First-principles data

With HSE06, we obtain for Cu on Zr's site in monoclinic ZrO2 (P21/c) (net spin 0 μB at charge -1 and 1 μB at charge -2) (remark: the spin is unsure; such values missed their lab check) a structural relaxation energy of the q = -1 state from the atomic positions of the q = -2 state of 1.08 eV, a mean number of phonons emitted (Huang–Rhys factor) on relaxing in charge state -1 from the charge -2 geometry of 22, an effective phonon energy at charge -1, -1/-2 configuration coordinate of 43 meV, a structural relaxation energy of the q = -2 state from the atomic positions of the q = -1 state of 1.16 eV, a mean number of phonons emitted (Huang–Rhys factor) on relaxing in charge state -2 from the charge -1 geometry of 25 and an effective phonon energy at charge -2, -1/-2 configuration coordinate of 40 meV.
Calculations on a defect pair of a Si-on-C antisite defect and Si-site vanadium in 4H-SiC (P63mc) (4H polytype, charge 0, spin 1/2, on the quasi-cubic site of C and the quasi-cubic site of Si, about C1 symmetry, nucleus: Si with 4 C at 1.86 to 1.94 Å, 2.67 Å from the atom with the most spin) with HSE06 yield a net unpaired spin inside the atomic Voronoi polyhedron of 0.011 electrons, a s-projected spin magnetization within the atom's PAW sphere of 0.002 electrons, a p-projected spin magnetization within the atom's PAW sphere of -0.001 electrons and an atomic d spin population ρ_d (PAW sphere) of 0.005 electrons.
With r²SCAN, we obtain for silver atom replacing nickel at the Σ3 [1-10](111) symmetric tilt grain boundary in NiAl of CsCl type (most stable site, one solute atom per 0.57 nm²) a smallest Ag-Ni spacing around the Ag solute of 2.43 Å, a smallest Ag-Al spacing around the Ag solute of 2.51 Å, a Bader charge on the Ag solute atom of -1.73 e and an Ag solute Voronoi volume of 13.5 Å³.
With rev-vdW-DF2, we obtain for the band of the antisymmetric Hf-O stretch of O bonded to two Hf and Mo (one mode per cell) at the reacting site before the step O-MoF5* + H2O → O-MoF4(OH)* + HF (earlier: MoF6 binds at O-H and loses F as HF) on hydroxylated monoclinic HfO2(-111), with 2.3 terminal OH and 2.3 bridging OH per nm² (1.3 nm² cell) (remark: such values missed their lab check in r2SCAN+rVV10; other bonds also changed, which the equation doesn't show) a harmonic normal-mode frequency of 594 cm-1.
Calculations on the (Al_Zr + Y_Hf) complex in ordered Hf0.5Zr0.5O2 (Pc) (an ordered alloy, in its lowest form at each charge) with HSE06 (remark: its two charges lie on unlike sites or axes; not checked against measurements) yield a (0/-2) charge transition level above the VBM at -1.5% hydrostatic volume change of 1.476 eV, a (0/-2) charge transition level above the VBM at +1.5% hydrostatic volume change of 1.505 eV, a (0/-2) charge transition level above the VBM at +2% biaxial strain in the (001) plane of 1.493 eV and a CTL (0/-2) referenced to the valence band edge at +1% strain, uniaxial loading along [100] of 1.484 eV.
With HSE06 on r²SCAN geometries, we obtain for carbon on the gallium sublattice at the Ga-core Lomer dislocation in GaAs (F-43m) (Burgers vector 1/2⟨110⟩, line along ⟨110⟩, glide plane (001), core structure: 5/7 ring, one defect per 16.0 Å of line) (remark: the same calculation in r2SCAN missed its lab check in Si; includes the potential of a charged line, which depends on the cell; the crystal between the cell's cores is strongly sheared) an E_b to the dislocation (E_b > 0 attractive), E_F − E_VBM = 0.28 eV of 2.27 eV and an E_b to the dislocation (E_b > 0 attractive), E_F − E_VBM = 0.69 eV of 2.27 eV.
With r²SCAN, we obtain for cation-deficient rocksalt ZnO with 4.17% Al and 2.08% compensating vacancies on the cation sublattice (stress-free, one quasi-random Zn45Al2O48 cell) (remark: the same calculation in r2SCAN+rVV10 missed its lab check) a relative energy with respect to the wurtzite phase of 177.2 meV per formula unit.
With HSE06, we obtain for a Cd_Ga center in beta-Ga2O3 (charge +1, spin 1, on the Ga site with 6 O at a mean 2.00 Å, about Cs symmetry, nucleus: O with 2 Ga at 1.88 to 2.01 Å and 1 Cd at 2.17 Å, with the most spin, mean of 2 alike) a smallest-magnitude principal value of the ¹⁷O hyperfine tensor of 23.6 MHz, a principal component of A(¹⁷O) with the second-largest magnitude of 24.3 MHz, a ¹⁷O HFC principal value A_ii (greatest in magnitude) of -96.4 MHz and a core contribution to the ¹⁷O Fermi contact term of 34.4 MHz.
With DD-r²SCAN, we obtain for Sn on Ga's site next to a vacancy of N in wurtzite GaN (P63mc) (in its lowest form at each charge) (remark: not checked against measurements) a lowest principal value of the force dipole tensor at defect charge q = +1, Fermi level at the top of the valence band (positive when it dilates the crystal) of 1.6 eV, an intermediate principal value of the force dipole tensor (elastic dipole, positive for dilation of the crystal) in the +1 charge state, E_F at the valence band top of 5.0 eV and a largest principal value of the elastic dipole tensor in charge state +1 with the Fermi level at the VBM (positive for lattice expansion) of 12.0 eV.
Calculations on Re on In's site in free-standing monolayer InSe with dielectric-dependent range-separated hybrid r²SCAN (remark: the defect holds the carrier little better than the perfect sheet does; such values missed their lab check) yield a (2+/+) double donor level above the valence band of 0.22 eV, a (2+/+) double donor level below the conduction band of 2.96 eV and a vacuum-aligned ε(+2/+1) of -6.72 eV.
Calculations on Ge-substituted InN (P63mc, In-site dopant fraction 6.25%, dopant concentration 2.0×10²¹ cm⁻³) (periodic array of neutral dopants, at the undoped r2SCAN lattice, no spin-orbit coupling) with HSE06 on r²SCAN geometries (remark: this method missed its lab check) yield a computed ΔE_g (undoped host, same electron density, jellium background) of -0.182 eV, an optical bandgap increase of the undoped host with as many excess electrons in a homogeneous neutralizing background of 2.281 eV, an optical mass of the pristine host at the same free-electron density with compensating jellium of 0.514 m₀ and an unscreened plasma energy E_p of the undoped host with an equal conduction-electron density on a uniform positive background of 2.32 eV.
With HSE06-D3(BJ)//r²SCAN+rVV10, we obtain for the reaction Ga* + F* + CH3OH(g) → Ga(OCH3)* + HF(g) at a top Ga atom (originally bonded to 6 F) on hexacoordinate site on the (01-12) face of GaF3 (2.01 nm² cell) (remark: not checked against measurements; a state may be metastable) a ligand uptake energy (negative = exothermic) of -0.24 eV.
Calculations on an uncharged 180° domain wall in the SnS-prototype SnGeS2 monolayer with germanium and sulfur above and tin and sulfur below (started on a row with an upper metal, two walls per 10 cells) with PBEsol (remark: not checked against measurements; the wall may be at a saddle, and functionals differ widely) yield a domain wall energy (negative if stripe domains are favored) of 46.67 meV/Å, a wall width w from the largest gradient between rows of 6.7 Å and a ratio of the peak polar displacement between domain walls to that of the monodomain layer of 1.
Calculations on Al(CH3CH(CH2)CH3)2(iPr-amd) adsorbed on Al/Cu-terminated θ-CuAl2(101) (iPr-amd: N,N'-diisopropylacetamidinate) with optB88-vdW//rev-vdW-DF2 (remark: the same calculation in rev-vdW-DF2 missed its lab check on binding energies) yield a ΔG of adsorption at 200 °C and a pressure of 10 Pa, harmonic adsorbate model of 0.27 eV, a ΔG of adsorption at 300 °C and a pressure of 10 Pa, harmonic adsorbate model of 0.61 eV and a ΔG of adsorption at 400 °C and a pressure of 10 Pa, harmonic adsorbate model of 0.94 eV.
With r²SCAN molecular dynamics, we obtain for one impact of a neutral 25 eV Ar atom on TiN(111), with a full layer of O in the places of the next N (incident along the normal, on a line that passes 0.46 Å from O 0.9 Å above the top and 1.34 Å from Ti at the top, slab at 0 K) (remark: one trajectory, not a mean) a residual kinetic energy of the retained atoms when the run ends at 259 fs of 7.28 eV, a change in potential energy ΔU at the end of the trajectory, t = 259 fs of 8.37 eV and a cumulative energy removed by heat-bath damping at the end of the run (t = 259 fs) of 6.21 eV.
With HSE06, we obtain for O-deficient site (V_O) with added H close to the a-Al2O3/a-In3GaZn2O8 interface (1.3 Å into the amorphous Al2O3 from interface 1) (remark: one site in one model; the defect moves or rebonds away from this site; a lower state of another sort isn't counted; a lower structure may be missing; the passivant doesn't stay bonded at the defect; includes a wider rearrangement of the stack; not checked against measurements) an energy of reaction for passivation, atoms referenced to H2 molecules, Fermi energy at midgap of a-In3GaZn2O8 (negative = exothermic) of -2.16 eV.